compound, symmetry, functional, remark, "ΔfH at 298 K (harmonic) from Mo(s), O₂(g) at 1 bar and Cl₂(g) at 1 bar [eV atom⁻¹]"
MoO₂Cl₂ (dichlorodioxomolybdenum(VI)), Cc, RPBE//rev-vdW-DF2, not checked against measurements; has imaginary modes, -1.368